formula & symmetry & functional & result \\
\hline
KCaI2Br & Cmcm & a fit to the RPA's screening (on r²SCAN's bands) & inverse screening radius 1.19 Å⁻¹ \\
hexagonal sodium platinum phosphide NaPtP & P$\bar{6}$m2 & r2SCAN meta-GGA & magnetic moment per atom 0.00 Bohr magnetons per atom \\